Computed values

1. Cs4BeAs2 in R-3m: DFT (LDA) V/N 39.0 A^3/atom
2. orthorhombic CrGe2 in Fmmm, No. 69: optB88-vdW V/N 14.4 A^3/atom